Relaxed structures from a DFT study of Sn on Zn's site at the threading mixed (a+c) dislocation in ZnO (P63mc)

They can include metastable forms and reference structures, such as a clean host or a free molecule. Learned potentials proposed many of the starting structures, and made any amorphous part.

The defect in the dipole's cell (O336SnZn335, charge +1), relaxed in r2SCAN:
672
Lattice="19.4025 -19.5811 2.2742 19.1206 19.5811 -3.3933 0 0 10.4225" pbc="T T T"
O 21.895 9.299 -1.963
O 17.092 12.11 -2.014
O 23.551 12.126 -1.995
O 15.587 15.004 -1.95
O 20.342 12.105 -1.934
O 18.887 14.917 -1.826
O 22.13 14.927 -1.826
Zn 28.36 7.494 -1.749
Zn 13.813 10.282 -1.663
Zn 26.727 10.254 -1.611
O 17.648 17.722 -1.601
O 20.869 17.713 -1.61
Zn 15.457 13.071 -1.464
Zn 25.15 7.489 -1.415
Zn 17.017 10.21 -1.431
Zn 23.51 10.263 -1.39
Zn 25.18 13.061 -1.411
Zn 26.877 4.746 -1.333
Zn 18.687 7.417 -1.314
Zn 21.943 7.458 -1.278
Zn 20.273 10.228 -1.334
Zn 18.711 13.014 -1.305
Zn 21.956 13.04 -1.29
Zn 17.251 15.815 -1.178
Zn 20.506 4.665 -1.101
Zn 23.725 4.686 -1.128
Zn 20.515 15.821 -1.132
Zn 35.802 0.88 -0.933
Zn 25.721 1.923 -0.855
Zn 28.824 2.116 -0.897
Zn 19.279 18.612 -0.889
Zn 32.673 1.152 -0.779
Zn 19.35 1.899 -0.824
Zn 22.543 1.9 -0.818
O 32.866 4.719 -0.671
Zn 30.676 -0.573 -0.604
Zn 21.32 -0.897 -0.485
Zn 24.513 -0.894 -0.496
Zn 27.676 -0.845 -0.466
O 11.656 1.885 -0.546
Zn 34.601 3.753 -0.401
O 7.223 4.708 -0.298
Zn 26.572 -3.678 -0.151
Zn 13.011 0.556 -0.232
O 31.686 -4.4 -0.103
O 10.554 4.624 -0.138
O 9.031 7.478 -0.092
Zn 3.661 0.914 0.023
Zn 6.854 0.931 0
Zn 10.031 0.876 -0.015
Zn 17.028 -3.751 0.142
Zn 29.861 -3.577 0.071
O 29.89 4.752 0.082
O 10.694 10.32 0.055
Zn 28.379 -6.441 0.159
Zn 5.592 3.734 0.235
O 12.307 7.386 0.161
O 28.268 7.525 0.216
Zn 8.838 3.713 0.295
O 13.958 4.402 0.342
O 13.865 10.306 0.333
Zn 7.366 6.54 0.426
O 26.66 10.292 0.357
Zn 31.616 -6.34 0.479
Zn 12.127 3.569 0.503
Zn 31.585 3.968 0.508
O 15.469 7.36 0.478
O 15.5 13.11 0.526
O 12.344 -4.733 0.632
O 26.854 4.708 0.633
Zn 10.596 6.465 0.594
Zn 29.939 6.64 0.647
O 25.115 7.486 0.552
O 17.051 10.229 0.557
O 20.275 10.242 0.646
O 23.478 10.284 0.583
O 25.119 13.114 0.563
Zn 15.576 -6.58 0.681
O 33.812 -1.72 0.72
O 18.714 7.403 0.671
O 21.944 7.445 0.698
O 18.716 13.053 0.678
O 21.927 13.082 0.687
O 10.742 -7.498 0.799
O 17.247 4.546 0.77
O 23.741 4.646 0.846
Zn 12.23 9.274 0.791
Zn 28.33 9.389 0.822
O 17.261 15.881 0.811
Zn 33.325 -3.662 0.903
O 20.529 4.62 0.883
Zn 13.823 6.321 0.929
O 20.488 15.881 0.851
Zn 14.046 -3.923 1.037
O 35.78 0.987 1.044
O 28.987 1.981 1.043
Zn 13.796 12.19 0.965
O 32.597 1.34 1.139
O 25.8 1.858 1.123
Zn 26.764 6.609 1.102
Zn 15.396 9.26 1.067
Zn 25.115 9.359 1.132
O 19.234 18.683 1.09
O 7.589 -7.472 1.184
Zn 12.421 -6.591 1.217
O 9.294 -4.693 1.202
O 16.168 1.713 1.173
O 19.378 1.827 1.162
O 22.588 1.845 1.164
Zn 28.475 3.862 1.222
Zn 17.07 6.468 1.249
Zn 18.651 9.294 1.246
Zn 17.066 12.096 1.204
Zn 23.559 12.134 1.243
O 30.614 -0.514 1.334
Zn 15.578 3.619 1.348
Zn 23.569 6.544 1.331
Zn 21.901 9.327 1.271
Zn 20.331 12.101 1.296
Zn 15.57 14.933 1.255
Zn 10.819 -9.341 1.408
Zn 35.504 -0.942 1.438
Zn 20.337 6.523 1.374
Zn 18.876 14.879 1.397
Zn 22.118 14.906 1.407
O 6.196 -4.638 1.462
O 11.326 -1.953 1.504
O 14.92 -1.389 1.541
O 21.346 -0.964 1.498
O 24.554 -0.952 1.485
O 27.714 -0.914 1.505
Zn 25.351 3.748 1.505
O 34.527 3.879 1.548
O 8.163 -1.827 1.645
O 18.122 -1.028 1.552
Zn 18.891 3.721 1.552
Zn 22.148 3.735 1.588
Zn 17.652 17.648 1.624
Zn 20.855 17.672 1.619
Zn 9.248 -6.574 1.699
O 4.96 -1.836 1.74
Zn 32.503 -0.67 1.682
O 12.969 0.582 1.723
Zn 10.943 -3.84 1.754
O 23.357 -3.75 1.787
O 26.623 -3.741 1.84
Zn 27.437 1.004 1.843
O 20.136 -3.764 1.859
Zn 17.82 0.899 1.92
Zn 20.99 0.941 1.9
Zn 24.198 0.95 1.883
Zn 30.724 1.541 1.918
Zn 34.295 1.965 1.876
O 20.134 -14.892 2.041
O 23.357 -14.881 1.953
O 21.905 -6.549 2.03
O 25.149 -6.535 2.007
O 3.68 0.957 2.003
O 6.881 0.981 1.979
O 10.05 0.951 1.957
O 21.898 -12.116 2.111
O 25.148 -12.095 2.076
O 23.569 -9.326 2.096
O 26.834 -9.298 2.138
O 28.422 -6.471 2.148
O 16.966 -3.89 2.102
Zn 7.819 -3.714 2.078
O 29.948 -3.628 2.075
Zn 14.852 0.625 2.092
O 20.338 -9.347 2.207
O 18.691 -6.6 2.223
Zn 4.625 -3.723 2.221
Zn 22.956 -1.856 2.217
Zn 26.147 -1.851 2.234
Zn 29.371 -1.732 2.231
O 5.614 3.78 2.22
O 16.968 -14.842 2.265
O 18.685 -12.1 2.29
Zn 19.762 -1.864 2.27
Zn 13.044 -1.454 2.326
Zn 9.823 -0.974 2.332
O 8.879 3.78 2.284
Zn 19.869 -18.702 2.352
Zn 16.582 -1.979 2.364
Zn 6.585 -0.922 2.417
O 31.385 3.669 2.36
O 7.387 6.58 2.409
Zn 21.774 -15.877 2.545
O 17.107 -9.344 2.485
O 31.674 -6.325 2.481
Zn 21.766 -4.65 2.525
Zn 24.982 -4.635 2.502
Zn 3.364 -0.94 2.47
O 12.21 3.672 2.506
O 15.47 -12.101 2.635
O 15.487 -6.556 2.645
Zn 28.272 -4.559 2.634
Zn 33.077 4.663 2.616
O 10.637 6.503 2.582
O 29.853 6.547 2.614
Zn 18.591 -15.902 2.684
Zn 23.539 -13.056 2.673
Zn 25.202 -10.235 2.729
Zn 23.537 -7.446 2.674
Zn 26.778 -7.409 2.716
Zn 18.63 -4.7 2.702
Zn 11.733 1.739 2.673
Zn 2.092 1.853 2.735
Zn 5.29 1.883 2.696
Zn 8.495 1.874 2.703
Zn 20.327 -13.076 2.777
Zn 21.983 -10.267 2.77
Zn 28.439 -10.23 2.832
Zn 20.35 -7.475 2.791
O 12.272 9.281 2.787
O 28.258 9.328 2.789
O 13.914 -9.318 2.908
Zn 30.027 -7.364 2.921
O 13.848 -3.675 2.893
O 33.399 -3.576 2.907
Zn 7.243 4.676 2.927
O 13.878 6.32 2.933
Zn 17.156 -13.042 3.039
Zn 18.782 -10.258 2.964
O 13.851 12.19 2.967
O 12.308 -12.063 3.123
Zn 17.163 -7.476 3.086
Zn 31.587 -4.42 3.076
Zn 10.536 4.579 3.074
O 26.694 6.53 3.072
Zn 9.007 7.469 3.127
O 15.437 9.243 3.064
O 25.077 9.32 3.101
O 12.331 -6.513 3.185
Zn 15.503 -4.665 3.192
O 28.352 3.725 3.191
O 17.107 6.427 3.238
O 18.671 9.275 3.23
O 21.893 9.299 3.247
O 17.097 12.103 3.196
O 23.551 12.128 3.216
Zn 15.589 -10.254 3.314
Zn 30.026 4.739 3.293
O 23.534 6.483 3.306
Zn 10.651 10.317 3.27
O 20.344 12.103 3.276
O 15.6 14.984 3.258
O 10.733 -9.289 3.374
O 35.457 -0.868 3.414
O 15.644 3.539 3.354
O 20.337 6.476 3.354
Zn 12.241 7.37 3.37
O 18.893 14.911 3.385
O 22.132 14.926 3.385
Zn 13.982 -13.013 3.478
O 18.903 3.653 3.542
O 25.285 3.658 3.48
Zn 13.841 4.398 3.523
Zn 28.347 7.507 3.461
Zn 13.812 10.277 3.549
Zn 14.003 -7.469 3.553
O 32.441 -0.605 3.645
O 22.12 3.661 3.569
Zn 26.722 10.261 3.6
O 17.664 17.708 3.609
O 20.875 17.71 3.601
O 9.162 -6.506 3.667
O 10.803 -3.708 3.718
Zn 15.407 7.348 3.691
Zn 12.409 -10.214 3.778
O 27.383 0.925 3.845
Zn 25.14 7.498 3.795
Zn 17.017 10.205 3.781
Zn 23.506 10.266 3.821
Zn 15.461 13.056 3.75
Zn 25.178 13.063 3.801
Zn 12.51 -4.675 3.881
Zn 33.846 -1.9 3.917
O 17.784 0.827 3.896
O 20.953 0.864 3.88
O 24.15 0.869 3.866
O 30.653 1.384 3.939
O 34.264 2.089 3.854
Zn 26.853 4.767 3.88
Zn 18.685 7.415 3.897
Zn 21.94 7.459 3.933
Zn 20.273 10.227 3.878
Zn 18.712 13.009 3.907
Zn 21.956 13.04 3.922
Zn 10.838 -7.447 4.045
Zn 17.204 4.599 3.98
Zn 17.256 15.803 4.033
O 7.73 -3.635 4.051
O 14.775 0.57 4.052
Zn 20.503 4.664 4.109
Zn 23.718 4.688 4.081
Zn 20.517 15.818 4.08
O 4.567 -3.658 4.198
O 19.719 -1.936 4.248
O 22.923 -1.921 4.197
O 26.134 -1.91 4.217
O 29.33 -1.855 4.25
Zn 28.877 2.124 4.192
O 19.872 -18.645 4.332
O 16.589 -2.105 4.34
O 12.961 -1.326 4.289
O 9.733 -0.882 4.319
Zn 35.797 0.878 4.262
Zn 32.616 1.266 4.289
Zn 25.737 1.926 4.333
Zn 19.287 18.607 4.323
Zn 7.628 -7.452 4.428
Zn 9.326 -4.718 4.45
O 3.307 -0.873 4.45
O 6.511 -0.846 4.398
Zn 16.15 1.849 4.382
Zn 19.352 1.9 4.387
Zn 22.548 1.901 4.389
O 21.779 -15.833 4.524
O 21.713 -4.691 4.5
O 24.963 -4.667 4.487
Zn 30.673 -0.551 4.493
O 28.289 -4.595 4.633
O 32.996 4.835 4.56
O 18.572 -15.838 4.658
O 23.539 -13.02 4.651
O 21.957 -10.249 4.744
O 25.205 -10.215 4.709
O 23.516 -7.451 4.651
O 26.792 -7.411 4.703
O 18.538 -4.758 4.669
Zn 6.192 -4.655 4.702
Zn 11.247 -2.075 4.745
Zn 21.322 -0.895 4.726
Zn 24.517 -0.892 4.715
Zn 27.685 -0.839 4.727
O 2.035 1.911 4.711
O 5.243 1.94 4.675
O 8.457 1.942 4.682
O 11.656 1.885 4.665
O 20.303 -13.039 4.751
O 28.468 -10.211 4.82
O 20.291 -7.486 4.76
Zn 14.891 -1.306 4.773
Zn 18.106 -0.916 4.774
Zn 34.646 3.766 4.814
O 18.727 -10.249 4.932
O 30.08 -7.361 4.922
Zn 8.127 -1.876 4.875
O 7.226 4.708 4.913
O 17.1 -13.002 5.002
Zn 23.331 -3.691 5.014
Zn 4.935 -1.872 4.971
Zn 13.011 0.555 4.979
Zn 18.318 -17.739 5.115
O 17.071 -7.508 5.052
O 15.346 -4.771 5.147
O 31.688 -4.413 5.106
Zn 20.137 -3.683 5.091
Zn 26.573 -3.679 5.059
O 10.555 4.625 5.074
O 9.032 7.48 5.119
Zn 23.404 -14.913 5.187
Zn 25.131 -6.49 5.238
Zn 3.664 0.912 5.233
Zn 6.855 0.93 5.211
Zn 10.032 0.875 5.197
Zn 20.214 -14.928 5.28
Zn 21.942 -12.118 5.349
Zn 25.159 -12.098 5.307
O 15.508 -10.268 5.279
Zn 23.58 -9.3 5.331
Zn 21.913 -6.496 5.266
Zn 29.865 -3.585 5.27
O 29.838 4.813 5.276
O 10.695 10.323 5.267
O 13.887 -13.047 5.441
Zn 20.382 -9.319 5.449
Zn 26.816 -9.282 5.365
Zn 28.378 -6.445 5.37
Zn 17.03 -3.748 5.351
Zn 5.595 3.733 5.447
O 12.307 7.387 5.372
O 28.25 7.548 5.43
Zn 17.096 -14.886 5.512
Zn 18.769 -12.107 5.536
O 13.895 -7.517 5.517
Zn 18.733 -6.539 5.467
Zn 8.839 3.712 5.506
O 13.864 10.309 5.544
Zn 31.593 4.207 5.587
O 13.958 4.403 5.553
Zn 7.368 6.54 5.638
O 26.653 10.302 5.569
O 12.319 -10.265 5.744
Zn 17.185 -9.34 5.726
Zn 31.614 -6.35 5.689
Zn 12.127 3.569 5.715
O 15.468 7.362 5.69
O 15.498 13.116 5.74
O 12.345 -4.729 5.843
O 26.828 4.72 5.847
Zn 10.597 6.466 5.806
O 25.105 7.493 5.764
O 17.049 10.232 5.769
O 23.473 10.288 5.795
O 25.115 13.119 5.774
Zn 15.58 -12.122 5.87
Zn 15.579 -6.577 5.891
O 33.846 -1.771 5.917
Zn 29.929 6.698 5.855
O 18.712 7.405 5.883
O 21.938 7.448 5.909
O 20.272 10.245 5.857
O 18.713 13.056 5.89
O 21.924 13.085 5.899
O 10.741 -7.492 6.01
O 17.245 4.547 5.981
Zn 12.23 9.276 6.003
Zn 28.324 9.411 6.036
O 17.257 15.885 6.023
Zn 33.333 -3.705 6.105
O 20.524 4.622 6.094
O 23.728 4.65 6.056
Zn 13.823 6.322 6.141
O 20.485 15.884 6.063
Zn 14.009 -9.349 6.154
Zn 14.046 -3.92 6.247
O 35.798 0.959 6.246
O 28.966 1.993 6.235
Zn 13.795 12.193 6.178
O 32.643 1.272 6.327
O 25.788 1.869 6.321
Zn 26.753 6.625 6.318
Zn 15.395 9.262 6.279
Zn 25.111 9.366 6.345
O 19.226 18.686 6.302
Zn 12.426 -12.098 6.37
O 7.587 -7.467 6.394
Zn 12.422 -6.588 6.427
O 9.294 -4.69 6.413
O 16.168 1.714 6.384
O 19.377 1.828 6.373
O 22.583 1.849 6.373
Zn 28.461 3.922 6.425
Zn 17.063 12.099 6.417
O 30.614 -0.446 6.532
Zn 17.068 6.469 6.46
Zn 23.562 6.548 6.544
Zn 18.649 9.296 6.458
Zn 21.898 9.33 6.483
Zn 20.329 12.103 6.508
Zn 23.557 12.138 6.455
Zn 15.564 14.942 6.47
Zn 10.815 -9.336 6.615
Zn 15.576 3.619 6.559
Zn 20.333 6.524 6.586
Zn 18.872 14.883 6.609
Zn 22.115 14.909 6.618
O 6.196 -4.636 6.673
O 11.327 -1.952 6.715
O 21.351 -0.961 6.71
Zn 35.524 -0.965 6.651
O 24.561 -0.945 6.697
O 27.724 -0.893 6.706
Zn 25.332 3.754 6.72
O 14.922 -1.387 6.752
O 18.125 -1.026 6.763
Zn 18.888 3.722 6.764
Zn 22.139 3.737 6.801
O 34.524 3.837 6.77
Zn 17.642 17.652 6.838
Zn 20.849 17.675 6.83
Zn 9.247 -6.572 6.91
O 8.164 -1.825 6.856
Zn 32.532 -0.785 6.861
O 12.969 0.583 6.934
Zn 10.943 -3.839 6.966
O 23.364 -3.746 6.998
O 4.963 -1.836 6.952
O 18.248 -17.672 7.089
O 20.142 -3.759 7.069
O 26.632 -3.732 7.051
Zn 17.82 0.9 7.131
Zn 20.987 0.943 7.112
Zn 24.186 0.954 7.092
Zn 27.363 0.999 7.074
Sn 30.763 1.571 7.05
Zn 34.349 1.927 7.1
O 23.363 -14.881 7.164
O 21.911 -6.544 7.242
O 25.154 -6.53 7.219
O 3.684 0.956 7.214
O 6.883 0.981 7.19
O 10.05 0.951 7.169
O 20.148 -14.89 7.252
O 21.906 -12.113 7.322
O 25.152 -12.093 7.288
O 23.574 -9.322 7.307
O 16.971 -3.886 7.312
Zn 7.819 -3.713 7.29
O 29.959 -3.599 7.274
Zn 14.853 0.626 7.304
O 20.348 -9.34 7.418
O 26.837 -9.294 7.35
O 18.7 -6.59 7.433
O 28.428 -6.462 7.36
Zn 4.625 -3.722 7.432
Zn 22.961 -1.853 7.427
Zn 26.152 -1.847 7.442
O 31.329 3.587 7.396
O 5.614 3.781 7.431
O 17.004 -14.827 7.476
O 18.704 -12.09 7.502
Zn 19.766 -1.861 7.481
Zn 29.346 -1.729 7.454
Zn 13.045 -1.454 7.537
Zn 9.824 -0.973 7.543
O 8.88 3.781 7.496
Zn 19.873 -18.705 7.561
Zn 16.584 -1.976 7.574
Zn 6.586 -0.921 7.629
O 7.387 6.581 7.62
O 17.127 -9.323 7.693
O 31.673 -6.317 7.693
Zn 21.771 -4.645 7.736
Zn 24.989 -4.63 7.714
Zn 3.367 -0.94 7.682
O 12.211 3.673 7.718
Zn 21.783 -15.88 7.756
O 15.516 -12.051 7.835
Zn 28.283 -4.55 7.843
Zn 33.081 4.607 7.824
O 10.637 6.505 7.793
O 29.864 6.509 7.82
Zn 18.61 -15.903 7.893
Zn 23.544 -13.055 7.885
Zn 25.206 -10.233 7.94
Zn 23.542 -7.442 7.885
Zn 26.783 -7.405 7.927
O 15.492 -6.548 7.856
Zn 18.635 -4.692 7.914
Zn 11.733 1.739 7.884
Zn 2.098 1.852 7.947
Zn 5.292 1.884 7.908
Zn 8.496 1.874 7.914
Zn 20.338 -13.075 7.99
Zn 21.989 -10.264 7.982
Zn 28.44 -10.229 8.044
Zn 20.356 -7.469 8.003
O 12.272 9.283 7.999
O 28.264 9.315 8.002
O 13.925 -9.305 8.12
Zn 30.029 -7.362 8.134
O 13.849 -3.67 8.103
O 33.394 -3.563 8.116
Zn 7.243 4.677 8.139
O 13.879 6.321 8.144
Zn 17.174 -13.029 8.247
Zn 18.791 -10.249 8.176
O 13.85 12.195 8.178
O 12.323 -12.047 8.34
Zn 17.173 -7.459 8.299
Zn 31.589 -4.414 8.294
Zn 10.537 4.58 8.285
O 26.706 6.515 8.286
Zn 9.007 7.471 8.338
O 15.438 9.246 8.275
O 25.081 9.313 8.314
O 12.332 -6.507 8.396
Zn 15.506 -4.657 8.402
O 28.383 3.691 8.387
O 17.108 6.428 8.45
O 18.67 9.277 8.442
Zn 15.612 -10.216 8.531
O 23.539 6.481 8.518
Zn 10.651 10.321 8.481
O 10.731 -9.28 8.584
O 35.439 -0.864 8.628
O 15.645 3.54 8.566
Zn 30.037 4.728 8.552
O 20.339 6.476 8.566
Zn 12.241 7.372 8.581
Zn 14.039 -12.911 8.71
O 25.296 3.655 8.693
Zn 13.841 4.399 8.735
Zn 14.007 -7.456 8.764
O 32.393 -0.619 8.815
O 18.905 3.653 8.754
O 22.124 3.662 8.782
O 9.161 -6.502 8.879
O 10.803 -3.705 8.93
Zn 15.408 7.35 8.903
Zn 12.413 -10.19 8.985
O 30.615 1.372 9.037
Zn 12.511 -4.67 9.092
O 17.783 0.826 9.108
O 20.95 0.863 9.092
O 24.144 0.867 9.075
O 27.363 0.916 9.053
O 34.242 2.062 9.056
Zn 33.83 -1.893 9.153
Zn 17.205 4.6 9.191
Zn 10.839 -7.439 9.257
O 7.729 -3.633 9.262
O 14.775 0.57 9.263
O 4.565 -3.655 9.409
O 22.92 -1.923 9.407
O 26.129 -1.912 9.423
O 29.315 -1.848 9.442
O 19.882 -18.651 9.542
O 19.717 -1.939 9.459
O 12.96 -1.324 9.501
O 9.732 -0.881 9.53
Zn 7.625 -7.444 9.641
O 16.587 -2.107 9.551
O 6.509 -0.845 9.61
Zn 16.149 1.849 9.594
O 21.778 -15.833 9.736
Zn 9.325 -4.714 9.662
O 21.711 -4.693 9.711
O 24.962 -4.667 9.697
O 3.303 -0.871 9.662
O 28.292 -4.59 9.842
O 18.569 -15.846 9.87
O 23.537 -13.019 9.863
O 25.205 -10.214 9.921
O 23.514 -7.452 9.862
O 26.793 -7.409 9.914
O 18.534 -4.762 9.881
Zn 6.19 -4.651 9.914
O 2.032 1.912 9.923
O 5.241 1.941 9.886
O 8.456 1.942 9.894
O 20.297 -13.042 9.965
O 21.953 -10.25 9.956
O 28.469 -10.209 10.032
O 20.287 -7.49 9.972
Zn 11.246 -2.073 9.957
Zn 14.89 -1.306 9.984
Zn 18.104 -0.917 9.986
O 18.719 -10.255 10.145
O 30.082 -7.356 10.134
Zn 8.125 -1.874 10.087
O 17.085 -13.016 10.214
Zn 23.33 -3.692 10.225
Zn 4.932 -1.869 10.183
Zn 18.33 -17.749 10.322
O 17.065 -7.518 10.266
Zn 20.134 -3.686 10.303
Zn 23.404 -14.913 10.398
Zn 25.13 -6.491 10.449
O 15.344 -4.774 10.357
Zn 20.212 -14.932 10.493
Zn 25.158 -12.097 10.518
O 15.497 -10.291 10.497
Zn 23.578 -9.301 10.542
Zn 21.91 -6.498 10.477
Zn 21.938 -12.12 10.561
Zn 26.816 -9.28 10.576
Zn 17.093 -14.898 10.726
O 13.868 -13.099 10.666
Zn 18.758 -12.115 10.746
Zn 20.376 -9.323 10.66
O 13.892 -7.524 10.728
Zn 18.728 -6.544 10.68
O 12.316 -10.278 10.95
Zn 17.177 -9.35 10.942
Zn 15.569 -12.145 11.097
Zn 14.004 -9.354 11.366
Zn 12.424 -12.105 11.585
O 18.241 -17.672 12.295
